DFT results

| Compound | Symmetry | Functional | Result | experimental value |
|---|---|---|---|---|
| PaAuCsTe<sub>3</sub> | Cmcm, #63 | r2SCAN+rVV10 | ΔE<sub>hull</sub> 0.0 meV/atom; cohesive energy 4.16 eV per atom; ρ 7.35 g/cm3; DFT+SOC formation energy -0.988 eV per atom | - |
| LaFeNi4 | P-6m2 | r2SCAN | ΔE<sub>f</sub> -0.17 eV per atom | LaFeNi4 (CaCu5 type, P6/mmm): formation enthalpy = -129.7 kJ/mol (298 K, calorimetry) |
| PuNpBr<sub>5</sub> | P2<sub>1</sub>/m, #11 | r2SCAN+rVV10 | mean atomic volume 30.9 Å³/atom | - |
| Pt<sub>5</sub>CaP | P4/mmm, #123 | r2SCAN | L* 80; CIELAB a* 1; color parameter b* -1; C* value in CIELAB color space 2 | - |
| D03 GaFe<sub>3</sub> | - | r2SCAN | net magnetization 1.92 μ_B/atom | - |
| NpGa<sub>2</sub>PbCl<sub>8</sub> | P2/m, #10 | r2SCAN+rVV10 | electron effective mass m<sub>n</sub>* (density of states) 16 mₑ; N<sub>C</sub> (300 K) 1.6e+21 cm^-3; splitting between the lowest CB and the next like-spin CB 0.02 eV; effective hole mass 5.6 mₑ; hole density-of-states effective mass 7.2 mₑ; effective valence band density of states (300 K) 4.9e+20 cm^-3 | - |
| PuLiO<sub>3</sub> | Pnma, #62 | r2SCAN+U | J<sub>s</sub> 0.55 T | - |
| NbCoAcO<sub>6</sub> | C2, #5 | r2SCAN+U shifted to the HSE06 gap | long-wavelength index of refraction 2.26; high-frequency dielectric constant ε<sub>∞</sub> 5.13; real part of the complex refractive index at 589 nm 2.40; Δn (long-wavelength limit) 0.147; birefringence (λ = 589 nm) 0.196; Abbe coefficient 11 | - |
| Ag<sub>3</sub>Pd<sub>2</sub>La<sub>3</sub> | Cmcm, #63 | r2SCAN | La 5d projected DOS at the Fermi level (states/eV per La atom) 0.85; La 4f projected DOS at the Fermi level (states/eV per La atom) 0.089; Pd 4d projected DOS at the Fermi level (states/eV per Pd atom) 0.10; Ag 4d projected DOS at the Fermi level (states/eV per Ag atom) 0.035 | - |
| BaCO3 | C2/m | r2SCAN + spin-orbit coupling | valence-band spin splitting Δ<sub>v</sub> 0.00 meV; spin-splitting parameter α of the valence band 0.00 eV Å; conduction-band spin splitting 0.00 meV; k-linear conduction-band spin-splitting coefficient 0.00 eV Å | - |
| IrRhMgGe | F-43m, #216 | r2SCAN | avg. Bader charge (Mg) 1.63 e; avg. Bader charge (Rh) -0.74 e; avg. Bader charge (Ir) -1.32 e; avg. Bader charge (Ge) 0.43 e | - |
| IrNi<sub>2</sub>Fe | I-4m2, #119 | r2SCAN | Fe–Ir nearest-neighbor distance 2.55 Å; Fe–Ni nearest-neighbor distance 2.55 Å; distance between nearest nickel atoms 2.55 Å | - |
| Nb<sub>2</sub>Ta<sub>8</sub>Hf | C2/m, #12 | r2SCAN | intraband plasma frequency 6.01 eV; RMS Fermi velocity 4.38 ×10⁵ m/s; ρλ 6.29 ×10⁻¹⁶ Ω m²; minimum plasma frequency 5.17 eV; largest principal plasma frequency 7.19 eV; ρλ along the most favorable axis 4.35 ×10⁻¹⁶ Ω m² | - |
| SnAg<sub>3</sub>Te<sub>3</sub> | R-3, #148 | r2SCAN+rVV10 | ε′(633 nm) 15; imaginary part of the dielectric function at 633 nm 15 | - |
| Ba6Sb2PS | P21/c | r2SCAN+rVV10 | Ba–P nearest-neighbor distance 3.09 Å; Ba–S nearest-neighbor distance 3.11 Å; Ba–Sb nearest-neighbor distance 3.49 Å | - |
| Np<sub>3</sub>ScRb<sub>2</sub>O<sub>12</sub> | C2/m, #12 | r2SCAN+U | Np 5f PDOS per atom integrated over occupied states 3.5; normalized first moment of the occupied Np 5f projected density of states about the VBM -1.64 eV; O 2p PDOS per atom integrated over occupied states 4.5; normalized first moment of the occupied O 2p projected density of states about the VBM -2.16 eV | - |
| LaBN<sub>2</sub> | R-3c, #167 | r2SCAN | mean Bader atomic volume of lanthanum 18.6 Å^3; mean Bader atomic volume of boron 2.2 Å^3; mean Bader atomic volume of nitrogen 15.7 Å^3 | - |
| Sc4SbN2S | P-6m2 | r2SCAN | reflectance at 450 nm 33 %; reflectance at 550 nm 50 %; reflectance at 633 nm 56 %; reflectance at 650 nm 56 % | - |
| PdLa<sub>4</sub>Ge | Pmmn, #59 | r2SCAN | imaginary dielectric function ε<sub>2</sub> (interband only) at 3 eV 12; imaginary dielectric function ε<sub>2</sub> (interband only) at 5 eV 6.4 | - |
| In<sub>2</sub>FeLa | Cmcm, #63 | r2SCAN | avg. Bader charge (La) 1.35 e; avg. Bader charge (Fe) -0.35 e; avg. Bader charge (In) -0.50 e | - |
| Ga<sub>3</sub>Fe<sub>4</sub>Ti | Pmmm, #47 | r2SCAN | unscreened Drude ħω_p 4.28 eV; minimum Drude plasma frequency over polarization directions 3.28 eV; lowest plasmon energy 16.82 eV; localized surface plasmon resonance quality factor −ε<sub>1</sub>/ε<sub>2</sub> at 633 nm 0.25; total solar absorptance of an opaque surface 39 %; luminous transmittance of a 10 nm thick film 25 % | - |
| GaLa<sub>2</sub>SbO<sub>7</sub> | Imma, #74 | r2SCAN | computed band gap 2.96 eV | - |
| InAgCa<sub>6</sub> | I4/mmm, #139 | r2SCAN | spectral width of the hyperbolic regime 0.00 eV; mean imaginary dielectric constant ε₂ due to interband transitions at wavelengths of 800 to 2500 nm 28 | - |
| Mg2Ru12P7 | P-6 | r2SCAN | Fermi-level density of states 0.39 per eV per atom | - |